Calculated properties

cubic ordered ZnTe0.75S0.25 (#215), -2.4% biaxial strain in the (001) plane, other dimensions held by PET-OMAD-S (machine-learned potential) => E_strained − E_unstrained 11.54 meV atom⁻¹, average of the two in-plane principal stresses (tension taken as positive) -3.179 GPa
trigonal zirconium(IV) selenide (ZrSe2) (#164), -1.5% uniaxial strain along [11-20] by PBE+D3(BJ) => E_strained − E_unstrained 2.046 meV atom⁻¹, stress along the uniaxial loading direction (positive for tension) -1.600 GPa
orthorhombic Sn5S2Se2Te (#44), +0.75% biaxial strain in the (010) plane by DFT (PBEsol) => E_strained − E_unstrained 1.081 meV atom⁻¹, average of the two in-plane principal stresses (tension taken as positive) 0.894 GPa
orthorhombic VWC2 (#25), -3% biaxial strain in the (001) plane by MACE-MPA-0 (machine-learned potential) => E_strained − E_unstrained 43.95 meV atom⁻¹, average of the two in-plane principal stresses (tension taken as positive) -24.76 GPa
trigonal Mn2NiS2Se (#156), +2% biaxial strain in the (11-20) plane, other dimensions held by PET-OMat-S (machine-learned potential) => E_strained − E_unstrained 5.159 meV atom⁻¹, average of the two in-plane principal stresses (tension taken as positive) 2.634 GPa
rhombohedral BaAu4Bi2 (#166), +2% biaxial strain in the (0001) plane by PET-MAD-S 1.6 (machine-learned potential) => E_strained − E_unstrained 6.533 meV atom⁻¹, average of the two in-plane principal stresses (tension taken as positive) 1.943 GPa
antifluorite dilithium telluride, +2.25% uniaxial strain along [001], other dimensions held by PBEsol+D3(BJ) => E_strained − E_unstrained 1.513 meV atom⁻¹, stress along the uniaxial loading direction (positive for tension) 1.030 GPa
LiHgP (F-43m), +3% biaxial strain in the (111) plane, other dimensions held by DFT (LDA) => E_strained − E_unstrained 14.65 meV atom⁻¹, average of the two in-plane principal stresses (tension taken as positive) 4.095 GPa
Heusler Ni2MnSn (Fm-3m), +1.6% biaxial strain in the (111) plane by MACE-MPA-0 (machine-learned potential) => E_strained − E_unstrained 6.510 meV atom⁻¹, average of the two in-plane principal stresses (tension taken as positive) 4.543 GPa
rhombohedral Fe2Co (#155), -2.25% biaxial strain in the (0001) plane, other dimensions held by DFT (PBEsol) (remark: doubtful) => E_strained − E_unstrained 25.95 meV atom⁻¹
rock-salt silver(I) chloride, +3% biaxial strain in the (110) plane by MACE-MPA-0 (machine-learned potential) => E_strained − E_unstrained 3.446 meV atom⁻¹, average of the two in-plane principal stresses (tension taken as positive) 0.844 GPa
h-boron nitride, -0.75% biaxial strain in the (0001) plane by r2SCAN+rVV10 => E_strained − E_unstrained 3.774 meV atom⁻¹, average of the two in-plane principal stresses (tension taken as positive) -8.811 GPa
rhombohedral ordered In0.5Al0.5P (#160), -1% biaxial strain in the (0001) plane by PET-OMat-S (machine-learned potential) => E_strained − E_unstrained 2.173 meV atom⁻¹, average of the two in-plane principal stresses (tension taken as positive) -1.516 GPa
tetragonal Fe2CoNi (#123), -2.25% biaxial strain in the (001) plane, other dimensions held by DFT (PBE) (remark: doubtful) => E_strained − E_unstrained 15.35 meV atom⁻¹
tetragonal Sr3Ti2SnO9 (#123), +2.4% uniaxial strain along [100], other dimensions held by MACE-MPA-0 (machine-learned potential) => E_strained − E_unstrained 6.226 meV atom⁻¹, stress along the uniaxial loading direction (positive for tension) 6.217 GPa
layered LiTiO2 (#166), +1.6% uniaxial strain along [1-100] by PET-MAD-S 1.6 (machine-learned potential) => E_strained − E_unstrained 1.424 meV atom⁻¹, stress along the uniaxial loading direction (positive for tension) 3.082 GPa